diamond-cubic Ge in Fd-3m, Bi on Ge's site next to C on Ge's site, at the measured lattice, charge 0, spin 1/2, about C3v symmetry, nucleus: Bi with 1 C at 2.56 Å and 3 Ge at 2.71 to 2.72 Å, part of the defect, 2.56 Å from the atom with the most spin by PBEsol on HSE06 geometries (remark: the isotropic part lacks core polarization) -> ²⁰⁹Bi isotropic hyperfine coupling constant A_iso 5135 MHz, anisotropic ²⁰⁹Bi hyperfine constant b (A∥ = a + 2b) 7.03 MHz